Computed values

ZrV₂Te₄ (#12) by PET-OMat-S (machine-learned potential) (remark: not the ground state) => atomic volume 26.3 Å³ per atom
CoPd₃Ni₄ (#123) by SevenNet-l3i5 (machine-learned potential) => isotropic shear modulus μ (Hill approximation) 57.30 GPa, Hill-averaged Young's modulus 156.2 GPa, elastic modulus C11 287.5 GPa, elastic modulus C12 109.4 GPa, elastic modulus C13 177.6 GPa, elastic modulus C33 213.3 GPa
Hf2TaB6 (P6/mmm) by PBEsol => mean density of states in a window of roughly ±0.2 eV centred on E_F 0.188 states/eV per atom, isotropic shear modulus μ (Hill approximation) 236.2 GPa, Hill-averaged Young's modulus 554.2 GPa, elastic modulus C11 615.7 GPa, elastic modulus C12 93.12 GPa, elastic modulus C13 170.3 GPa
NaCu₃ZrSe₂S₂ (#35) by HSE06 => computed electronic band gap 2.60 eV
ZrNbTi₂Si₄ (#47) by r2SCAN => enthalpy of formation -0.47 eV atom⁻¹
high quartz (SiO₂), uniaxially strained by -2.4% along [0001] by r2SCAN => computed electronic band gap 6.32 eV; vs measured: unstrained SiO2 (phase not stated): band gap 9.0 eV (300 K)
ScCoTiSi₂ (#12) by r2SCAN => mean density of states in a window of roughly ±0.2 eV centred on E_F 0.534 states/eV per atom
Mg₃CdBeSeTe₄ (#8) by evGW0@r²SCAN => computed minimum vertical band gap 2.817 eV